Simulation summary

K (Fm-3m), r2SCAN structure; PBEsol + Boltzmann transport with a constant mean free path (remark: the same calculation in r2SCAN missed its lab check); single-band carrier concentration at 295 K from the absolute value of the mean R$_{H}$: 1.30 ×10²² cm⁻³; μ$_{H}$(295 K) per nm of mean free path: 2.09 cm² V⁻¹ s⁻¹